{"formula": "polar orthorhombic zirconia", "case": "P atom occupying an O lattice site, site 4a at 0.13 0.43 0.36, in the growth that favours it most", "xc": "r²SCAN with HSE06 band edges", "remark": "further charges may be stable", "E_f(q = +3, E_F = E_VBM) [eV]": -4.61, "E_f(q = +2, E_F = E_VBM) [eV]": -1.35, "E_f(q = +1, E_F = E_VBM) [eV]": 1.06, "E_f(q = 0, E_F = E_VBM) [eV]": 4.38, "E_f(q = -1, E_F = E_VBM) [eV]": 7.47}
{"formula": "LiNb6Cl19", "sg": "Pmma", "case": "Nb vacancy, site 4j at 0.19 0.5 0.28, in the growth that favours it most", "xc": "r²SCAN+rVV10 with HSE06 band edges", "remark": "further charges may be stable", "E_f(q = 0, E_F = E_VBM) [eV]": 0.77, "E_f(q = -1, E_F = E_VBM) [eV]": 1.86, "E_f(q = -3, E_F = E_VBM) [eV]": 6.12}
{"formula": "ScPSe₃S", "sg": "#2", "case": "N atom occupying a Se lattice site, site 2i at 0.12 0.54 0.79, in the growth that favours it most", "xc": "r²SCAN+rVV10 with HSE06 band edges", "E_f(q = +1, E_F = E_VBM) [eV]": 1.51, "E_f(q = 0, E_F = E_VBM) [eV]": 1.94, "E_f(q = -1, E_F = E_VBM) [eV]": 2.58}
{"formula": "CaSnF₆", "sg": "#148", "case": "H at an interstitial site, in the growth that favours it most", "xc": "r²SCAN with HSE06 band edges", "E_f(q = +1, E_F = E_VBM) [eV]": -3.72, "E_f(q = 0, E_F = E_VBM) [eV]": 2.61, "E_f(q = -1, E_F = E_VBM) [eV]": 8.74}
{"formula": "NaLi3SiO4", "sg": "I41/a", "case": "Mg on Na's site, in the growth that favours it most", "xc": "r²SCAN with HSE06 band edges", "remark": "further charges may be stable", "E_f(q = +1, E_F = E_VBM) [eV]": -3.03, "E_f(q = -1, E_F = E_VBM) [eV]": 9.28}
{"formula": "Ba₂VN₃", "sg": "#64", "case": "vanadium monovacancy, in the growth that favours it most", "xc": "r²SCAN with HSE06 band edges", "E_f(q = +3, E_F = E_VBM) [eV]": 0.47, "E_f(q = +2, E_F = E_VBM) [eV]": 1.28, "E_f(q = +1, E_F = E_VBM) [eV]": 1.72, "E_f(q = 0, E_F = E_VBM) [eV]": 3.29, "E_f(q = -2, E_F = E_VBM) [eV]": 6.94, "E_f(q = -3, E_F = E_VBM) [eV]": 9.47}
{"formula": "strontium disulfide (SrS₂)", "sg": "#140", "case": "Se atom occupying a S lattice site, in the growth that favours it most", "xc": "r²SCAN with HSE06 band edges", "E_f(q = 0, E_F = E_VBM) [eV]": 0.16, "E_f(q = -1, E_F = E_VBM) [eV]": 2.12, "E_f(q = -2, E_F = E_VBM) [eV]": 4.38}
{"formula": "Ga₂SiSe", "sg": "#122", "case": "Ni atom occupying a Ga lattice site, in the growth that favours it most", "xc": "r²SCAN with HSE06 band edges", "remark": "further charges may be stable", "E_f(q = 0, E_F = E_VBM) [eV]": 2.43, "E_f(q = -1, E_F = E_VBM) [eV]": 3.21, "E_f(q = -2, E_F = E_VBM) [eV]": 4.53, "E_f(q = -3, E_F = E_VBM) [eV]": 6.39}